DFT results

orthorhombic OsGa2 (space group Fddd); r²SCAN; static dielectric constant κ: 54.4
monoclinic CrVF5 (space group C2/c); r2SCAN+U and HSE06; static dielectric constant κ: 6.6
monoclinic AlVO4 (space group C2/m); r²SCAN; static dielectric constant κ: 19.6
tetragonal Bi2Cu2O2SeS (space group P4mm); r²SCAN; static dielectric constant κ: 104.0
orthorhombic YBO3 (space group Cmcm); r²SCAN; static dielectric constant κ: 11.5
trigonal Sr(BF4)2 (space group P-3m1); r2SCAN and r2SCAN+rVV10; static dielectric constant κ: 4.5
NaInO2 (space group R-3m); r²SCAN; static dielectric constant κ: 9.7
MnPd3O8 (space group R-3m); r2SCAN and HSE06; static dielectric constant κ: 11.9